Computed values

1. bare W(110) versus amorphous TiO2 with 4.1 OH per nm², initial uptake of tetrakis(dimethylamido)hafnium after the inhibitor (dimethylamino)trimethylsilane (100 Pa; a layer with a one-molecule gap in each cell wherever it stays), precursor at 10 Pa: transition-state theory on r2SCAN+rVV10 (no better than guessing on published processes) (remark: this method missed its lab check on sticking probabilities; first steps on ideal surfaces, not a film's selectivity; one patch of a glass that a learned potential made; the limits are for a further step that takes 1 s or no time; this approach missed its lab check on selectivity; uptake on TiO2 may be too low; uptake on W(110) may be too high) minimum log10 ratio of the uptake rate on W(110) to that on TiO2 at 250 °C 0.0, minimum log10 ratio of the uptake rate on W(110) to that on TiO2 at 350 °C 0.0, upper limit of log10 of the uptake rate on W(110) over that on TiO2 at 250 °C 1.7, upper limit of log10 of the uptake rate on W(110) over that on TiO2 at 350 °C 3.0